Calculated properties

When ordered PbS₀.₅Se₀.₅ (P3̄m1) is calculated with SevenNet-l3i5 (machine-learned potential), the lowest optical phonon frequency at Γ (imaginary shown as negative) is 27.51 cm^-1.
When Ni3Al4 (C2/m) is calculated with GGA-PBE, the ΔHf is -0.41 eV atom⁻¹.